Simulation summary

| compound | symmetry | functional | L* | a* value | CIELAB b* (+ yellow, − blue) | C*ab |
|---|---|---|---|---|---|---|
| monoclinic Nb4Zn | C2/m, monoclinic | DFT-r2SCAN | 83 | -1 | 5 | 5 |
| trigonal ordered Ba0.5Ca0.5ZnGe | P-3m1, trigonal | DFT-r2SCAN | 76 | -1 | 8 | 8 |
| YVFe2 | P4/mmm | DFT-r2SCAN | 80 | 2 | 2 | 3 |
| orthorhombic ordered Mg0.25Zn0.75Ag | Pmm2, orthorhombic | DFT-r2SCAN | 85 | 4 | 1 | 5 |
| orthorhombic Hf2TiRh5 | Pbam, orthorhombic | DFT-r2SCAN | 77 | 0.00 | 2 | 2 |
| Sr2Cu4Ge3Sb | P-4m2 | DFT-r2SCAN | 73 | 9 | 15 | 18 |
| monoclinic Ag3ZnIn2 | C2/c, monoclinic | DFT-r2SCAN | 90 | 0.00 | -1 | 1 |
| orthorhombic La2PdGa3 | Fmmm, orthorhombic | DFT-r2SCAN | 72 | 1 | 2 | 2 |
| cubic PtBe | Pm-3m, cubic | DFT-r2SCAN | 77 | 1 | 6 | 6 |
| monoclinic Y6Te2S | C2/m, monoclinic | r²SCAN+rVV10 | 74 | -1 | 9 | 9 |
| monoclinic NiPt2Te6 | C2/m, monoclinic | r²SCAN+rVV10 | 77 | 0.00 | 1 | 1 |
| hexagonal Ni2BiTe | P-6m2, hexagonal | DFT-r2SCAN | 79 | 6 | 8 | 10 |